When tetragonal SrCdF4 in P4/mmm, tetragonal is calculated with DFT-PBE, the electron effective mass is 0.50 m_e.

When CaMgGe4O10 in P1 is calculated with DFT-PBEsol, the electron effective mass is 0.33 m_e.

When trigonal Sr2PbMgNb2O9 in P-3m1, trigonal is calculated with PW91 (remark: doubtful), the electron effective mass is 0.74 m_e.

When trigonal ordered InSe0.5S0.5 in P-3m1, trigonal is calculated with rSCAN, the electron effective mass is 0.13 m_e.

When monoclinic ordered In0.375Ga0.25Al0.375P in Cm, monoclinic is calculated with DFT-PBEsol (remark: doubtful), the electron effective mass is 0.37 m_e.

When monoclinic ordered Li2Zr0.5Ti0.5O3 in C2, monoclinic is calculated with DFT (LDA), the electron effective mass is 0.99 m_e.

When rhombohedral K2HN in R3m, rhombohedral is calculated with DFT-PBE, the electron effective mass is 0.30 m_e.

We ran TPSS on tetragonal ordered Ba0.5Ca0.5Cu2O2 in I-4m2, tetragonal and found that its electron effective mass is 0.44 m_e.